Simulation summary

crystal & system & functional & remark & result \\
\hline
CH$_{3}$CO adsorbed on the Al-terminated RuAl(100) surface & - & rev-vdW-DF2 & this method missed its lab check & formation energy referenced to gas-phase CH$_{4}$, H$_{2}$O and H$_{2}$ 1.45 eV \\
bare m-ZrO$_{2}$($\bar{1}$11) surface & etch step *ZrF2 + *O + HF(g) → *ZrF2-F + *O-H (HF splitting its H-F bond; once the site has reacted with 2 HF), surface area of 1.33 nm² per cell & rev-vdW-DF2//r2SCAN+rVV10 & not checked against measurements & E$_{ads}$ of the reactant prior to reaction (more negative = stronger binding) -0.86 eV \\
amorphous In-Ga-Zn oxide (In:Ga:Zn = 1:1:2) & O atom (bonded to 1 In and 2 Ga; 2.82 Å from the defect) at interstitial H (charge +1; as a hydroxyl; nearest metals Ga at 2.3 Å, Zn at 2.4 Å, Ga at 2.7 Å, Zn at 2.9 Å and Ga at 3.6 Å) & LAK on r2SCAN geometries & such values missed their lab check; a learned potential made the glass & ¹⁷O quadrupolar coupling constant C_Q 4.54 MHz \\
BBB* → B2* + B* on the Si-terminated TaSi$_{2}$(10$\bar{1}$2) surface & - & harmonic transition-state theory on optB88-vdW//rev-vdW-DF2 & the same calculation in rev-vdW-DF2 missed its lab check on barriers; the surface itself rearranges; the saddle has no imaginary mode on a rigid slab & log10 of the forward rate constant in s⁻¹ at 200 °C 9.5; log10 of the forward rate constant in s⁻¹ at 300 °C 10.1; log10 of the forward rate constant in s⁻¹ at 400 °C 10.5 \\
amorphous phosphosilicate with a 1:8 phosphorus-to-silicon atom ratio (represented by Si$_{32}$P$_{4}$O$_{74}$) & reaction Si-O + H2O → Si-OH + H-O of one molecule with one Si-O bond, in the pre-reactive complex for attack at Si in 4-fold O coordination, at a typical 1.62 Å bond to a leaving O that links 2 Si at an angle of 137° & r2SCAN+rVV10 & the glass is a bond-switching model & separation between the Si under attack and the departing O 1.63 Å; distance between the attacked Si and the O of the molecule 3.83 Å; distance d(O–H) between the molecule's O and the H being transferred 0.97 Å; separation between the departing oxygen and the hydrogen being transferred 5.13 Å \\
a free-standing (110) film of 10 cation layers cut from polar orthorhombic (Pca21) Hf0.5Zr0.5O2 & polar axis c, Hf and Zr in alternate planes, bare & r2SCAN+rVV10 & not checked against measurements & film-center polar displacement along the bulk polar direction divided by the bulk polar displacement 100 %; size of the in-plane polar shift between the cation and anion sublattices in the middle of the film 0.290 Å; abs. OOP polar displacement, cations vs. anions, film center 0.000 Å \\
reaction MoO(acac)2(OH)* → MoO2(acac)2* + H* on Mo(110) & acac: acetylacetonate & harmonic transition-state theory on RPBE//rev-vdW-DF2 & the program warned about an electronic state & log10 of the forward rate constant in s⁻¹ at 200 °C 2.2; log10 of the forward rate constant in s⁻¹ at 300 °C 4.1; log10 of the forward rate constant in s⁻¹ at 400 °C 5.5 \\
gas-phase dissociation Htriaz → CH3CHNNNHCH(CH3)2 + CH3 & parent molecule: 1,3-diisopropyltriazene & PBE0-D3(BJ)//ωB97X-D3(BJ) & not checked against measurements & BDE at 0 K 2.83 eV \\